Relaxed structures from a DFT study of Ni on Al's site at the threading edge (a-type) dislocation in AlN (P63mc)

They can include metastable forms and reference structures, such as a clean host or a free molecule. Learned potentials proposed many of the starting structures, and made any amorphous part.

The defect in the perfect supercell (Al335N336Ni, charge -1, net moment 2 μB), relaxed in r2SCAN:
672
Lattice="17.088 -18.8346 0 20.1949 18.8346 0 0 0 9.9566" pbc="T T T"
N 15.531 -14.346 1.879
N 18.649 -14.343 1.881
N 21.756 -14.346 1.88
N 10.871 -11.658 1.883
N 13.978 -11.656 1.882
N 17.089 -11.657 1.879
N 20.201 -11.654 1.883
N 23.307 -11.657 1.884
N 9.32 -8.968 1.885
N 12.426 -8.967 1.884
N 15.534 -8.968 1.883
N 18.643 -8.967 1.883
N 21.751 -8.966 1.885
N 24.858 -8.967 1.885
N 7.767 -6.278 1.885
N 10.874 -6.278 1.885
N 13.981 -6.278 1.885
N 17.088 -6.278 1.885
N 20.195 -6.277 1.885
N 23.303 -6.277 1.886
N 26.409 -6.278 1.885
N 29.515 -6.279 1.885
N 6.215 -3.588 1.883
N 9.322 -3.588 1.885
N 12.428 -3.588 1.885
N 15.535 -3.588 1.886
N 18.641 -3.587 1.886
N 21.748 -3.587 1.886
N 24.854 -3.587 1.886
N 27.96 -3.588 1.885
N 31.066 -3.59 1.883
N 1.557 -0.901 1.879
N 4.665 -0.898 1.879
N 7.771 -0.897 1.884
N 10.877 -0.897 1.885
N 13.982 -0.897 1.886
N 17.088 -0.897 1.886
N 20.194 -0.897 1.887
N 23.3 -0.897 1.886
N 26.406 -0.897 1.885
N 29.511 -0.897 1.883
N 32.616 -0.9 1.878
N 35.722 -0.905 1.879
N 3.12 1.796 1.882
N 6.224 1.796 1.883
N 9.327 1.794 1.885
N 12.431 1.794 1.886
N 15.536 1.794 1.887
N 18.641 1.794 1.887
N 21.747 1.794 1.886
N 24.852 1.794 1.886
N 27.956 1.794 1.885
N 31.058 1.795 1.883
N 34.163 1.793 1.88
N 7.773 4.487 1.884
N 10.878 4.485 1.885
N 13.983 4.484 1.886
N 17.089 4.484 1.887
N 20.194 4.484 1.886
N 23.3 4.485 1.886
N 26.405 4.485 1.885
N 29.511 4.486 1.883
N 32.617 4.486 1.879
N 9.324 7.176 1.885
N 12.429 7.175 1.886
N 15.535 7.174 1.886
N 18.641 7.174 1.886
N 21.748 7.175 1.886
N 24.854 7.175 1.885
N 27.96 7.176 1.885
N 10.875 9.866 1.885
N 13.981 9.864 1.886
N 17.088 9.864 1.885
N 20.195 9.864 1.885
N 23.301 9.865 1.885
N 26.408 9.865 1.885
N 15.533 12.552 1.885
N 18.641 12.553 1.884
N 21.748 12.554 1.883
N 24.856 12.554 1.884
N 17.084 15.239 1.883
N 20.194 15.244 1.88
N 23.304 15.242 1.883
N 17.089 -17.042 1.974
Al 13.986 -15.251 2.462
Al 17.092 -15.26 2.457
Al 20.193 -15.249 2.464
Al 12.429 -12.559 2.47
Al 15.536 -12.562 2.465
Al 18.643 -12.56 2.466
Al 21.749 -12.558 2.471
Al 10.875 -9.867 2.473
Al 13.981 -9.869 2.472
Al 17.088 -9.871 2.471
Al 20.196 -9.867 2.473
Al 23.302 -9.866 2.474
Al 26.409 -9.866 2.475
Al 9.32 -7.175 2.474
Al 12.427 -7.176 2.474
Al 15.535 -7.178 2.474
Al 18.641 -7.178 2.474
Al 21.749 -7.176 2.474
Al 24.856 -7.175 2.475
Al 27.962 -7.175 2.475
Al 4.659 -4.483 2.472
Al 7.766 -4.483 2.473
Al 10.873 -4.485 2.474
Al 13.981 -4.486 2.475
Al 17.088 -4.487 2.475
Al 20.195 -4.486 2.475
Al 23.302 -4.485 2.475
Al 26.409 -4.484 2.475
Al 29.516 -4.484 2.474
Al 3.104 -1.79 2.466
Al 6.211 -1.791 2.471
Al 9.32 -1.793 2.474
Al 12.427 -1.795 2.475
Al 15.534 -1.795 2.475
Al 18.641 -1.795 2.476
Al 21.748 -1.794 2.475
Al 24.855 -1.794 2.475
Al 27.962 -1.793 2.474
Al 31.07 -1.792 2.471
Al 34.176 -1.793 2.466
Al 1.547 0.906 2.458
Al 4.66 0.899 2.467
Al 7.768 0.898 2.473
Al 10.875 0.897 2.475
Al 13.982 0.896 2.475
Al 17.088 0.896 2.476
Al 20.195 0.896 2.476
Al 23.301 0.897 2.475
Al 26.407 0.897 2.475
Al 29.514 0.897 2.473
Al 32.621 0.897 2.466
Al 35.737 0.903 2.459
Al 6.214 3.588 2.471
Al 9.321 3.588 2.474
Al 12.428 3.587 2.475
Al 15.535 3.587 2.476
Al 18.642 3.588 2.476
Al 21.748 3.588 2.476
Al 24.855 3.588 2.475
Al 27.962 3.588 2.473
Al 31.07 3.588 2.47
Al 7.768 6.278 2.473
Al 10.875 6.278 2.475
Al 13.982 6.278 2.475
Al 17.088 6.278 2.475
Al 20.195 6.279 2.475
Al 23.302 6.279 2.475
Al 26.409 6.279 2.474
Al 29.516 6.278 2.473
Al 12.428 8.969 2.475
Al 15.535 8.969 2.475
Al 18.642 8.97 2.475
Al 21.748 8.97 2.474
Al 24.855 8.97 2.474
Al 27.962 8.969 2.474
Al 13.981 11.659 2.474
Al 17.089 11.661 2.474
Al 20.195 11.662 2.473
Al 23.301 11.662 2.473
Al 26.408 11.66 2.474
Al 15.534 14.35 2.473
Al 18.642 14.353 2.47
Al 21.747 14.354 2.47
Al 20.195 17.049 2.462
N 13.977 -15.245 4.362
N 17.089 -15.235 4.372
N 20.201 -15.243 4.363
N 12.425 -12.555 4.37
N 15.533 -12.551 4.366
N 21.753 -12.553 4.371
N 18.645 -12.549 4.366
N 10.873 -9.865 4.373
N 13.98 -9.863 4.372
N 17.088 -9.864 4.372
N 20.197 -9.862 4.373
N 23.304 -9.864 4.373
N 26.41 -9.865 4.374
N 9.32 -7.175 4.374
N 12.427 -7.174 4.374
N 15.535 -7.175 4.374
N 18.642 -7.174 4.374
N 21.749 -7.173 4.374
N 24.856 -7.174 4.375
N 27.962 -7.175 4.375
N 4.662 -4.487 4.372
N 7.768 -4.485 4.373
N 10.875 -4.484 4.374
N 13.981 -4.484 4.375
N 17.088 -4.484 4.375
N 20.195 -4.484 4.375
N 23.301 -4.484 4.375
N 26.407 -4.484 4.375
N 29.513 -4.486 4.374
N 3.112 -1.797 4.367
N 6.217 -1.794 4.372
N 9.323 -1.794 4.374
N 12.429 -1.794 4.375
N 15.535 -1.794 4.375
N 18.641 -1.794 4.375
N 21.747 -1.794 4.375
N 24.853 -1.794 4.375
N 27.959 -1.794 4.374
N 31.065 -1.796 4.371
N 34.169 -1.8 4.366
N 1.566 0.892 4.372
N 4.67 0.896 4.367
N 7.773 0.897 4.373
N 10.878 0.897 4.374
N 13.983 0.896 4.375
N 17.089 0.896 4.376
N 20.194 0.896 4.376
N 23.3 0.897 4.375
N 26.405 0.897 4.374
N 29.509 0.896 4.372
N 32.612 0.894 4.366
N 35.716 0.89 4.372
N 6.219 3.589 4.371
N 9.325 3.588 4.374
N 12.43 3.587 4.375
N 15.536 3.587 4.376
N 18.642 3.587 4.376
N 21.747 3.587 4.375
N 24.853 3.588 4.375
N 27.959 3.588 4.373
N 31.065 3.589 4.37
N 7.771 6.28 4.373
N 10.876 6.278 4.375
N 13.982 6.278 4.375
N 17.088 6.277 4.375
N 20.195 6.278 4.375
N 23.301 6.278 4.375
N 26.407 6.279 4.374
N 29.513 6.279 4.373
N 12.428 8.968 4.375
N 15.535 8.968 4.375
N 18.641 8.968 4.375
N 21.748 8.968 4.374
N 24.855 8.969 4.374
N 27.961 8.969 4.374
N 13.98 11.658 4.374
N 17.087 11.658 4.373
N 20.195 11.658 4.373
N 23.302 11.658 4.373
N 26.409 11.659 4.374
N 15.531 14.346 4.372
N 18.641 14.348 4.371
N 21.749 14.348 4.37
N 20.195 17.038 4.362
Al 17.088 -17.041 4.941
Al 15.537 -14.352 4.954
Al 18.642 -14.351 4.954
Al 21.747 -14.352 4.959
Al 10.876 -11.661 4.961
Al 13.983 -11.663 4.959
Al 17.089 -11.665 4.959
Al 20.194 -11.662 4.96
Al 23.301 -11.66 4.962
Al 9.321 -8.969 4.963
Al 12.428 -8.97 4.962
Al 15.535 -8.973 4.962
Al 18.641 -8.972 4.962
Al 21.748 -8.97 4.963
Al 24.855 -8.969 4.963
Al 7.767 -6.277 4.963
Al 10.874 -6.279 4.963
Al 13.981 -6.28 4.963
Al 17.088 -6.281 4.963
Al 20.194 -6.28 4.964
Al 23.302 -6.279 4.964
Al 26.409 -6.278 4.964
Al 29.516 -6.278 4.963
Al 6.212 -3.585 4.962
Al 9.32 -3.587 4.963
Al 12.427 -3.588 4.964
Al 15.534 -3.589 4.964
Al 18.641 -3.589 4.964
Al 21.748 -3.589 4.964
Al 24.855 -3.588 4.964
Al 27.963 -3.587 4.963
Al 31.07 -3.586 4.962
Al 1.554 -0.894 4.955
Al 4.658 -0.894 4.96
Al 7.766 -0.896 4.962
Al 10.874 -0.897 4.963
Al 13.981 -0.898 4.964
Al 17.088 -0.898 4.965
Al 20.194 -0.898 4.965
Al 23.301 -0.897 4.965
Al 26.409 -0.897 4.964
Al 29.516 -0.896 4.962
Al 32.624 -0.895 4.96
Al 35.728 -0.896 4.953
Al 3.108 1.794 4.953
Al 6.213 1.794 4.96
Al 9.321 1.794 4.963
Al 12.428 1.793 4.964
Al 15.535 1.793 4.965
Al 18.641 1.793 4.965
Al 21.748 1.794 4.965
Al 24.854 1.794 4.964
Al 27.961 1.794 4.963
Al 31.069 1.793 4.959
Al 34.174 1.794 4.952
Al 7.767 4.484 4.962
Al 10.874 4.484 4.964
Al 13.981 4.484 4.965
Al 17.088 4.485 4.965
Al 20.195 4.485 4.965
Al 23.302 4.485 4.964
Al 26.409 4.485 4.963
Al 29.517 4.484 4.962
Al 32.626 4.482 4.958
Al 9.321 7.175 4.963
Al 12.428 7.175 4.964
Al 15.535 7.176 4.965
Al 18.642 7.176 4.964
Al 21.748 7.176 4.964
Al 24.855 7.176 4.964
Al 27.963 7.175 4.963
Al 10.874 9.866 4.964
Al 13.981 9.866 4.964
Al 17.088 9.867 4.964
Al 20.195 9.868 4.963
Al 23.302 9.868 4.963
Al 26.409 9.867 4.963
Al 15.535 12.557 4.963
Al 18.642 12.559 4.962
Al 21.748 12.56 4.962
Al 24.855 12.558 4.962
Al 17.088 15.249 4.959
Al 20.195 15.253 4.959
Al 23.301 15.251 4.96
N 15.527 -14.347 6.848
N 18.653 -14.345 6.846
N 1.554 -0.905 6.849
N 35.726 -0.911 6.845
N 3.119 1.801 6.845
N 34.16 1.799 6.843
N 17.085 -17.044 6.852
N 21.756 -14.346 6.858
N 10.872 -11.658 6.861
N 13.979 -11.657 6.859
N 17.089 -11.66 6.86
N 20.199 -11.656 6.859
N 23.306 -11.657 6.861
N 9.32 -8.968 6.863
N 12.427 -8.967 6.862
N 15.535 -8.968 6.862
N 18.642 -8.968 6.862
N 21.751 -8.966 6.862
N 24.857 -8.967 6.863
N 7.767 -6.278 6.863
N 10.874 -6.278 6.863
N 13.981 -6.278 6.863
N 17.088 -6.278 6.863
N 20.195 -6.278 6.864
N 23.302 -6.277 6.864
N 26.409 -6.278 6.864
N 29.515 -6.279 6.863
N 6.215 -3.588 6.862
N 9.322 -3.587 6.863
N 12.428 -3.588 6.864
N 15.535 -3.588 6.864
N 18.641 -3.587 6.864
N 21.748 -3.587 6.864
N 24.854 -3.587 6.864
N 27.96 -3.588 6.863
N 31.067 -3.589 6.862
N 4.662 -0.896 6.86
N 7.77 -0.897 6.862
N 10.876 -0.897 6.863
N 13.982 -0.897 6.864
N 17.088 -0.897 6.865
N 20.194 -0.897 6.865
N 23.3 -0.897 6.864
N 26.406 -0.897 6.863
N 29.512 -0.897 6.862
N 32.619 -0.898 6.86
N 6.221 1.796 6.859
N 9.326 1.794 6.862
N 12.431 1.794 6.864
N 15.536 1.794 6.865
N 18.641 1.794 6.865
N 21.747 1.794 6.865
N 24.852 1.794 6.864
N 27.956 1.794 6.862
N 31.06 1.795 6.858
N 7.773 4.486 6.862
N 10.878 4.485 6.864
N 13.983 4.484 6.864
N 17.089 4.484 6.865
N 20.194 4.484 6.865
N 23.3 4.485 6.864
N 26.406 4.485 6.863
N 29.511 4.486 6.861
N 32.617 4.487 6.858
N 9.324 7.176 6.863
N 12.429 7.175 6.864
N 15.535 7.174 6.864
N 18.641 7.174 6.864
N 21.748 7.175 6.864
N 24.854 7.175 6.864
N 27.96 7.176 6.863
N 10.875 9.866 6.864
N 13.981 9.864 6.864
N 17.088 9.864 6.863
N 20.195 9.864 6.863
N 23.301 9.865 6.863
N 26.408 9.866 6.863
N 15.533 12.553 6.862
N 18.641 12.553 6.861
N 21.748 12.554 6.861
N 24.856 12.555 6.862
N 17.084 15.241 6.858
N 20.194 15.243 6.858
N 23.303 15.244 6.859
Al 13.984 -15.25 7.446
Al 20.194 -15.248 7.447
Al 12.429 -12.559 7.449
Al 21.749 -12.557 7.449
Al 35.717 0.892 7.448
Al 6.214 3.588 7.45
Al 31.07 3.587 7.449
Al 18.642 14.354 7.449
Al 21.747 14.354 7.449
Al 20.194 17.048 7.447
Al 17.091 -15.247 7.456
Al 15.535 -12.565 7.452
Al 18.644 -12.564 7.453
Al 10.875 -9.867 7.451
Al 13.981 -9.869 7.451
Al 17.088 -9.872 7.451
Al 20.195 -9.868 7.451
Al 23.302 -9.866 7.452
Al 26.409 -9.866 7.453
Al 9.32 -7.175 7.452
Al 12.427 -7.177 7.452
Al 15.535 -7.179 7.452
Al 18.641 -7.178 7.452
Al 21.748 -7.176 7.453
Al 24.856 -7.175 7.453
Al 27.963 -7.175 7.453
Al 4.659 -4.482 7.451
Al 7.765 -4.483 7.452
Al 10.873 -4.485 7.452
Al 13.981 -4.486 7.453
Al 17.088 -4.487 7.453
Al 20.194 -4.486 7.453
Al 23.302 -4.485 7.453
Al 26.409 -4.484 7.453
Al 29.516 -4.484 7.452
Al 3.102 -1.79 7.452
Al 6.21 -1.79 7.451
Al 9.319 -1.793 7.452
Al 12.427 -1.795 7.453
Al 15.534 -1.795 7.454
Al 18.641 -1.795 7.454
Al 21.748 -1.794 7.454
Al 24.855 -1.794 7.453
Al 27.963 -1.793 7.452
Al 31.071 -1.792 7.451
Al 34.179 -1.793 7.452
Al 1.559 0.9 7.455
Al 4.657 0.903 7.453
Al 7.767 0.898 7.451
Al 10.875 0.897 7.453
Al 13.981 0.896 7.454
Al 17.088 0.896 7.454
Al 20.195 0.896 7.454
Al 23.301 0.897 7.454
Al 26.408 0.897 7.453
Al 29.515 0.898 7.451
Al 32.623 0.9 7.452
Al 9.321 3.588 7.452
Al 12.428 3.587 7.453
Al 15.535 3.587 7.454
Al 18.642 3.588 7.454
Al 21.748 3.588 7.454
Al 24.855 3.588 7.453
Al 27.962 3.588 7.452
Al 7.768 6.278 7.451
Al 10.875 6.278 7.453
Al 13.982 6.278 7.454
Al 17.088 6.279 7.454
Al 20.195 6.279 7.454
Al 23.302 6.279 7.453
Al 26.409 6.279 7.452
Al 29.516 6.278 7.451
Al 12.428 8.969 7.453
Al 15.535 8.969 7.453
Al 18.642 8.97 7.453
Al 21.748 8.97 7.453
Al 24.855 8.97 7.452
Al 27.962 8.969 7.452
Al 13.981 11.659 7.452
Al 17.088 11.661 7.452
Al 20.195 11.662 7.451
Al 23.301 11.662 7.452
Al 26.408 11.661 7.452
Al 15.535 14.35 7.451
N 13.973 -15.246 9.345
N 20.21 -15.24 9.345
N 17.099 -15.143 9.315
N 12.422 -12.553 9.349
N 21.757 -12.55 9.349
N 15.524 -12.543 9.349
N 18.657 -12.54 9.35
N 3.117 -1.811 9.348
N 31.061 -1.798 9.35
N 34.158 -1.822 9.348
N 35.594 0.825 9.303
N 1.664 0.853 9.314
N 4.689 0.901 9.35
N 32.586 0.897 9.348
N 6.224 3.592 9.349
N 31.061 3.591 9.349
N 18.64 14.344 9.349
N 21.748 14.346 9.349
N 20.193 17.038 9.346
N 10.872 -9.864 9.351
N 13.978 -9.861 9.35
N 17.089 -9.863 9.35
N 20.2 -9.858 9.351
N 23.305 -9.862 9.352
N 26.411 -9.865 9.353
N 9.32 -7.175 9.352
N 12.427 -7.173 9.352
N 15.534 -7.174 9.352
N 18.642 -7.174 9.352
N 21.75 -7.172 9.352
N 24.856 -7.174 9.353
N 27.962 -7.176 9.353
N 4.664 -4.49 9.35
N 7.769 -4.485 9.352
N 10.875 -4.484 9.352
N 13.981 -4.484 9.353
N 17.088 -4.484 9.353
N 20.195 -4.484 9.353
N 23.301 -4.483 9.353
N 26.407 -4.484 9.353
N 29.512 -4.487 9.352
N 6.218 -1.795 9.35
N 9.324 -1.794 9.352
N 12.429 -1.794 9.353
N 15.535 -1.794 9.354
N 18.641 -1.794 9.354
N 21.747 -1.794 9.354
N 24.853 -1.794 9.353
N 27.957 -1.795 9.352
N 7.78 0.897 9.351
N 10.88 0.897 9.352
N 13.984 0.896 9.354
N 17.089 0.896 9.354
N 20.194 0.896 9.354
N 23.299 0.897 9.354
N 26.402 0.897 9.352
N 29.5 0.897 9.35
N 9.327 3.589 9.352
N 12.431 3.587 9.353
N 15.536 3.587 9.354
N 18.642 3.587 9.354
N 21.747 3.587 9.354
N 24.852 3.588 9.353
N 27.957 3.589 9.352
N 7.773 6.281 9.351
N 10.877 6.278 9.353
N 13.983 6.277 9.354
N 17.089 6.277 9.354
N 20.195 6.277 9.354
N 23.301 6.278 9.353
N 26.406 6.279 9.352
N 29.512 6.28 9.351
N 12.428 8.968 9.353
N 15.535 8.967 9.353
N 18.641 8.967 9.353
N 21.748 8.967 9.353
N 24.854 8.968 9.352
N 27.961 8.969 9.352
N 13.979 11.655 9.352
N 17.087 11.656 9.352
N 20.195 11.656 9.351
N 23.302 11.657 9.351
N 26.409 11.658 9.352
N 15.527 14.34 9.35
Ni 17.062 -17.069 9.902
Al 15.546 -14.359 9.932
Al 18.639 -14.357 9.934
Al 21.75 -14.35 9.936
Al 10.874 -11.66 9.939
Al 13.98 -11.66 9.938
Al 17.09 -11.669 9.934
Al 20.199 -11.657 9.939
Al 23.304 -11.659 9.94
Al 9.321 -8.969 9.941
Al 12.427 -8.969 9.94
Al 15.535 -8.973 9.939
Al 18.642 -8.973 9.939
Al 21.75 -8.968 9.941
Al 24.856 -8.969 9.942
Al 7.767 -6.277 9.941
Al 10.874 -6.278 9.941
Al 13.981 -6.28 9.941
Al 17.088 -6.281 9.941
Al 20.195 -6.28 9.942
Al 23.302 -6.278 9.942
Al 26.409 -6.278 9.942
Al 29.516 -6.278 9.942
Al 6.212 -3.585 9.939
Al 9.32 -3.587 9.941
Al 12.427 -3.588 9.942
Al 15.534 -3.589 9.942
Al 18.641 -3.589 9.943
Al 21.748 -3.588 9.943
Al 24.855 -3.587 9.942
Al 27.962 -3.587 9.941
Al 31.069 -3.587 9.939
Al 1.558 -0.884 9.932
Al 4.656 -0.891 9.934
Al 7.766 -0.895 9.939
Al 10.874 -0.897 9.942
Al 13.981 -0.898 9.943
Al 17.088 -0.898 9.943
Al 20.194 -0.898 9.943
Al 23.301 -0.897 9.943
Al 26.408 -0.896 9.942
Al 29.515 -0.896 9.939
Al 32.623 -0.895 9.933
Al 35.714 -0.898 9.932
Al 3.109 1.795 9.935
Al 6.222 1.796 9.939
Al 9.325 1.794 9.941
Al 12.429 1.793 9.943
Al 15.535 1.793 9.943
Al 18.641 1.793 9.943
Al 21.747 1.794 9.943
Al 24.853 1.794 9.942
Al 27.957 1.795 9.941
Al 31.057 1.796 9.939
Al 34.163 1.785 9.933
Al 7.77 4.486 9.94
Al 10.876 4.485 9.942
Al 13.982 4.484 9.943
Al 17.088 4.484 9.943
Al 20.195 4.485 9.943
Al 23.301 4.485 9.943
Al 26.408 4.485 9.942
Al 29.515 4.486 9.94
Al 32.625 4.482 9.935
Al 9.322 7.176 9.942
Al 12.428 7.175 9.943
Al 15.535 7.175 9.943
Al 18.642 7.176 9.943
Al 21.748 7.176 9.942
Al 24.855 7.176 9.942
Al 27.962 7.176 9.941
Al 10.875 9.866 9.942
Al 13.981 9.865 9.942
Al 17.088 9.866 9.942
Al 20.195 9.867 9.942
Al 23.302 9.867 9.942
Al 26.409 9.866 9.941
Al 15.533 12.553 9.941
Al 18.642 12.557 9.94
Al 21.748 12.559 9.94
Al 24.855 12.556 9.941
Al 17.084 15.239 9.939
Al 23.303 15.246 9.939
Al 20.195 15.254 9.936
